Calculated properties

- orthorhombic HfNiPtPd in No. 47, on the lattice of HfRhPtPd: r²SCAN mean NN distance 2.781 Å, average distance from the Ni site to its 12 nearest neighbors 2.804 Å